Calculated properties

At the r2SCAN level, the (100) surface of K3F2Br in Immm (10.7 Å film) shows a valence band maximum below the vacuum level of 5.1 eV. According to PET-OMat-S (machine-learned potential), the point defect v(Ni)[0] (site 2 of 2) in FeRhNi6 in P-6m2 (supercell size: 24 atoms, reference: pure elements) has an E_form of 1.5 eV.